Simulation summary

| compound | space group | system | theory | remark | result | experimental value |
|---|---|---|---|---|---|---|
| zirconium disulfide (ZrS₂) | P3̄m1, no. 164 | - | PBE+D3(BJ) | - | density 3.947 g/cm³; mean distance to the nearest neighbour 2.557 Å; lattice constant a 3.633 Å; lattice constant c 5.717 Å; mean distance from the Zr site to its 6 nearest neighbours 2.557 Å | density = 3.87 g/cm³ (hexagonal), a = 3.65, c = 5.82 Å |
| Fe₅Co₆Pt₂Ni intermetallic | P4mm, no. 99 | ε_[110] = +3%, uniaxial | EAM (force field) | - | energy relative to the unstrained cell 6.577 meV/atom; uniaxial stress, positive in tension 6.126 GPa | - |
| nickel platinum silicide NiPt₆Si | P4/mmm, no. 123 | - | MACE-MPA-0 (machine-learned potential) | - | energy of formation -0.19 eV/atom | - |
| indium gallium selenide In₅Ga₃Se₈ | P3m1, no. 156 | shear strain of +1.2% between the [0001] and [11̄00] directions | rev-vdW-DF2 | - | energy relative to the unstrained cell 0.119 meV/atom; shear stress 0.113 GPa | - |
| Mn₂IrCu intermetallic | C2/m, no. 12 | - | DFT-PBEsol | doubtful: the average over energy may be far from the value at the Fermi level itself, and can even change the other way | density of states within about 0.4 eV of the Fermi level 1.045 states/eV per atom | - |
| CaGaGeH | P3m1 | - | DFT-PBE | - | calculated smallest direct gap 0.783 eV | - |
| MnAu2Al | Fm-3m | - | DFT-PBE | - | density 12.13 g/cm³; mean distance to the nearest neighbour 2.765 Å; lattice constant a 6.386 Å; mean distance from the Au site to its 8 nearest neighbours 2.765 Å | a = 6.36 Å (L21, 298 K) |
| Ga3PNSb | P3m1 | - | PET-OMAD-S (machine-learned potential) | - | shear modulus (Hill average) 25.03 GPa; Young's modulus (Hill average) 67.66 GPa; elastic constant C11 102.3 GPa; elastic constant C12 65.93 GPa; elastic constant C13 49.98 GPa; elastic constant C33 152.4 GPa | - |
| HZO (HfZrO₄) | P4̄m2, no. 115 | shear strain of +3.38% between the [110] and [001] directions | DFT-PBE | doubtful | hole mass (harmonic mean over directions) 1.649 m_e | - |
| Ti₃Co₃Ge₂Si | P6̄2m, no. 189 | - | MACE-MPA-0 (machine-learned potential) | - | bulk modulus 182 GPa | - |
| HgZnSSe | P3m1, no. 156 | - | vdW-DF2 | - | lowest optical phonon at the zone centre (negative if imaginary) 27.93 cm⁻¹ | - |
| bismuth titanium aluminum oxide Bi₂TiAlO₆ | P4/mmm, no. 123 | - | SevenNet-l3i5 (machine-learned potential) | - | shear modulus (Hill average) 61.49 GPa; Young's modulus (Hill average) 165.8 GPa; elastic constant C11 278.2 GPa; elastic constant C12 134.3 GPa; elastic constant C13 135.2 GPa; elastic constant C33 272.2 GPa | - |
| clinoenstatite (MgSiO3) | P21/c | -1.6% biaxial strain in the (010) plane | DFT-PBEsol | - | mean electron mass 0.42 m_e | - |
| SbNbCl4I4 | Pmmm | - | PBE+D3(BJ) | doubtful: the cells may differ in a second way, such as a distortion that only some of them made, so their differences needn't come from the stated change | density of states within about 0.4 eV of the Fermi level 0.274 states/eV per atom; energy relative to the Imm2 order 36.60 meV/atom | - |
| Tl2SiF6 | Fm-3m | -3% biaxial strain in the (111) plane | rev-vdW-DF2 | - | volume 16.7 Å³/atom | - |
| In₂TeSe | R3m, no. 160 | - | B3LYP | - | calculated smallest direct gap 0.889 eV | - |